DFT results

* ErPtBi (F-43m), +1% biaxial strain in the (001) plane: PBEsol crystallographic density Dx 12.73 g/cm^3, mean nearest-neighbour (NN) spacing 2.893 Å, shortest Er–neighbor distance in the first coordination shell 2.893 Å, maximum distance from Er to its first-shell neighbors 2.893 Å, strain component in the direction normal to (001) -0.856 %